## Sr2ZnAl4Si3 (No. 115)
r²SCAN results
imaginary part of the dielectric constant due to interband transitions at 3 eV: 18
imaginary part of the dielectric constant due to interband transitions at 5 eV: 6.0

## Pt2SnBi2 (No. 11)
r2SCAN+rVV10 results
imaginary part of the dielectric constant due to interband transitions at 0.5 eV: 77
imaginary part of the dielectric constant due to interband transitions at 0.75 eV: 58
imaginary part of the dielectric constant due to interband transitions at 1 eV: 44
imaginary part of the dielectric constant due to interband transitions at 1.25 eV: 33
imaginary part of the dielectric constant due to interband transitions at 1.5 eV: 28
imaginary part of the dielectric constant due to interband transitions at 2 eV: 23

## Sc2ZrPd4Ge4 (No. 71)
r²SCAN results
imaginary part of the dielectric constant due to interband transitions at 0.5 eV: 35
imaginary part of the dielectric constant due to interband transitions at 0.75 eV: 24
imaginary part of the dielectric constant due to interband transitions at 1 eV: 24
imaginary part of the dielectric constant due to interband transitions at 1.25 eV: 30
imaginary part of the dielectric constant due to interband transitions at 1.5 eV: 23
imaginary part of the dielectric constant due to interband transitions at 2 eV: 18

## Ir2Ge3 (R-3c)
r²SCAN results
imaginary part of the dielectric constant due to interband transitions at 0.5 eV: 40
imaginary part of the dielectric constant due to interband transitions at 0.75 eV: 22
imaginary part of the dielectric constant due to interband transitions at 1 eV: 15
imaginary part of the dielectric constant due to interband transitions at 1.25 eV: 12
imaginary part of the dielectric constant due to interband transitions at 1.5 eV: 13
imaginary part of the dielectric constant due to interband transitions at 2 eV: 17

## Ba6ZnIn5 (No. 65)
r²SCAN results
imaginary part of the dielectric constant due to interband transitions at 3 eV: 3.6
imaginary part of the dielectric constant due to interband transitions at 5 eV: 3.4

## Sc4AsTe3 (No. 139)
r²SCAN results
imaginary part of the dielectric constant due to interband transitions at 0.5 eV: 27
imaginary part of the dielectric constant due to interband transitions at 0.75 eV: 24
imaginary part of the dielectric constant due to interband transitions at 1 eV: 7.8
imaginary part of the dielectric constant due to interband transitions at 1.25 eV: 4.1
imaginary part of the dielectric constant due to interband transitions at 1.5 eV: 3.9
imaginary part of the dielectric constant due to interband transitions at 2 eV: 3.5

## CaNiRhSi2 (I-4m2)
r²SCAN results
imaginary part of the dielectric constant due to interband transitions at 0.5 eV: 60
imaginary part of the dielectric constant due to interband transitions at 0.75 eV: 49
imaginary part of the dielectric constant due to interband transitions at 1 eV: 30
imaginary part of the dielectric constant due to interband transitions at 1.25 eV: 26
imaginary part of the dielectric constant due to interband transitions at 1.5 eV: 18
imaginary part of the dielectric constant due to interband transitions at 2 eV: 10

## ScCo8 (No. 139)
r²SCAN results
imaginary part of the dielectric constant due to interband transitions at 3 eV: 17
imaginary part of the dielectric constant due to interband transitions at 5 eV: 6.0